When a 2D sheet of HfTaS2TeSe is calculated with MACE-MPA-0 (machine-learned potential), the energy of mixing from HfTaS2Se2 and HfTaS2Te2 as such sheets is 0.871 meV/atom.